Crystal & Symmetry & Case & Functional & Remark & Result \\
\hline
LiNH2 & P-421m & (001) surface & band alignment in G0W0 (on r2SCAN's bands) & - & ionisation energy by G0W0 at the most stable face 6.74 eV; electron affinity by G0W0 0.17 eV \\
CsBa3(CN2)(N3)F4 & P21212, #18 & (0 0 1) facet & band alignment in G0W0 (on r2SCAN's bands) & - & ionisation energy by G0W0 at the most stable face 6.34 eV; electron affinity by G0W0 0.72 eV \\
Cs3Al2H3F6 & P63/mmc, #194 & (0001) facet & band alignment in G0W0 (on r2SCAN's bands) & - & ionisation energy by G0W0 at the most stable face 7.99 eV; electron affinity by G0W0 at the most stable face -0.42 eV \\
LiBa2Th2ONF8 & I-4m2, #119 & (0 0 1) facet & band alignment in G0W0 (on r2SCAN's bands) & - & ionisation energy by G0W0 at the most stable face 6.97 eV; electron affinity by G0W0 0.88 eV \\
La8O8NS2F & P2/m, #10 & (1 1 -2) facet & G0W0@r2SCAN, with the vacuum from r2SCAN & - & ionisation energy by G0W0 at the most stable face 4.75 eV; electron affinity by G0W0 1.19 eV \\
Ba2SrBeO4 & P-3c1, #165 & (0001) facet & band alignment in G0W0 (on r2SCAN's bands) & - & ionisation energy by G0W0 at the most stable face 4.85 eV; electron affinity by G0W0 -0.17 eV \\
RbPO3 & Cmcm, #63 & (0 1 0) facet & band alignment in G0W0 (on r2SCAN's bands) & a learned potential puts a cut that couldn't be used 0.12 J/m² lower; the crystal distorts in a learned potential & ionisation energy by G0W0 at the most stable face 8.75 eV; electron affinity by G0W0 at the most stable face 0.41 eV \\
BiMgSbO6 & P-421m & (110) surface & band alignment in G0W0 (on r2SCAN's bands) & - & ionisation energy by G0W0 at the most stable face 9.13 eV; electron affinity by G0W0 7.09 eV \\
Sc3BO6 & Pnma & (021) surface & G0W0@r2SCAN, with the vacuum from r2SCAN & about 2.0 eV less on a face of like energy & ionisation energy by G0W0 at the most stable face 8.84 eV; electron affinity by G0W0 at the most stable face 1.80 eV \\
Li2MgO2 & P-3m1, #164 & (0001) facet & band alignment in G0W0 (on r2SCAN's bands) & - & ionisation energy by G0W0 at the most stable face 5.51 eV; electron affinity by G0W0 at the most stable face -2.92 eV \\
LiZn8InSe7S3 & P2/m, #10 & (0 0 1) facet & band alignment in G0W0 (on r2SCAN's bands) & - & ionisation energy by G0W0 at the most stable face 7.50 eV; electron affinity by G0W0 4.73 eV \\
LaBO3 & R-3c & (01-18) surface & band alignment in G0W0 (on r2SCAN's bands) & a learned potential puts a cut that couldn't be used 0.29 J/m² lower & ionisation energy by G0W0 at the most stable face 6.63 eV; electron affinity by G0W0 at the most stable face -0.53 eV \\